strontium lead selenide (Sr₄PbSe₅) [I4/m, tetragonal] by DFT-PBEsol → bulk modulus B 47 GPa
L21 HfRu₂Sn by PET-OMAD-S (machine-learned potential) → volume per atom 16.1 Å³ per atom
wurtzite ZnO [P63mc], -2% biaxial strain in the (10-10) plane by DFT-r2SCAN → energy difference ΔE with respect to the unstrained lattice 5.471 meV/atom, ⟨σ_∥⟩ (tension positive) -3.663 GPa
chromium nitride (Cr₃N₂) [R3̄m, rhombohedral] by DFT-HSE06 → electronic DOS in a window of about ±0.2 eV centered on the Fermi energy 0.447 states/eV per atom
In₂Sb₂SeSTe₄ [P2/m, monoclinic], cell parameters taken from Bi₂Sb₂SeSTe₄ by rVV10 (remark: without LO-TO splitting) → highest phonon wavenumber at q = 0 (without LO–TO splitting) 164 cm^-1
cesium bismuth telluride (CsBiTe₂) [R3m, rhombohedral] by DFT-PBEsol → bulk modulus B 27 GPa
cesium potassium sulfide (CsKS) [F4̄3m, cubic] by mBEEF → theoretical band-gap energy 2.59 eV
zirconium indium nitride (Zr₃InN) [Pmmm, orthorhombic] by DFT-PBEsol → softest optical mode frequency at q = 0 (negative if unstable) 93.61 cm^-1, total EPC strength λ 0.799, electron mean free path (EMFP) at 300 K 3.117 nm
cooperite (platinous sulfide), -1% uniaxial deformation along [100] by WC → energy difference ΔE with respect to the unstrained lattice 0.959 meV/atom, longitudinal stress in uniaxial tension (+) or compression (−) -1.498 GPa
Ba₂AgCuTe₂F₂ [P4̄m2, tetragonal], under 4 GPa pressure by mTASK → theoretical band-gap energy 2.15 eV
Ba-Ag compound Ba₂Ag [I4/mmm, tetragonal] by PET-OMAD-S (machine-learned potential) (remark: without LO-TO splitting) → highest phonon wavenumber at q = 0 (without LO–TO splitting) 88 cm^-1
magnesium molybdenum sulfide (MgMoS₄) [P2/c, monoclinic] by DFT-r2SCAN (remark: without LO-TO splitting) → highest phonon wavenumber at q = 0 (without LO–TO splitting) 446 cm^-1